Simulation summary

formula, space group, method, result
MnP₄O₁₂, "P2₁, #4", r²SCAN+U and HSE06, "ν of the strongest IR band 924 1/cm; absolute infrared intensity of the most intense band 3484 km/mol; total infrared absorption intensity 16880 km/mol; ω_LO,max 1373 1/cm"
C₁₂H₁₈BaN₈O₁₀, "C2, #5", r²SCAN+rVV10, largest phonon frequency in the Brillouin zone 3499 1/cm; frequency of the highest longitudinal optical (LO) mode at the Γ point 3499 1/cm; arithmetic mean of the phonon frequencies 1074 1/cm; first-moment Debye temperature 2060 K; widest phononic band gap 951 1/cm; zero-point energy correction 199.7 meV/atom